First-principles data

r²SCAN+rVV10 gives amorphous Hf0.64La0.36O1.15N0.45 (remark: a learned potential made the glass) a specific heat capacity in the harmonic approximation at 100 K of 0.129 J/g·K, a specific heat capacity in the harmonic approximation at 150 K of 0.182 J/g·K, a specific heat capacity in the harmonic approximation at 200 K of 0.222 J/g·K, a specific heat capacity in the harmonic approximation at 250 K of 0.251 J/g·K, a specific heat capacity in the harmonic approximation at 300 K of 0.272 J/g·K and a specific heat capacity in the harmonic approximation at 400 K of 0.298 J/g·K. DFT (r2SCAN) gives amorphous Zr54Ni21Cu17Si8 (at.%) (remark: a learned potential made the glass) a specific heat capacity in the harmonic approximation at 100 K of 0.220 J/g·K, a specific heat capacity in the harmonic approximation at 150 K of 0.272 J/g·K, a specific heat capacity in the harmonic approximation at 200 K of 0.296 J/g·K, a specific heat capacity in the harmonic approximation at 250 K of 0.308 J/g·K, a specific heat capacity in the harmonic approximation at 300 K of 0.316 J/g·K and a specific heat capacity in the harmonic approximation at 400 K of 0.324 J/g·K.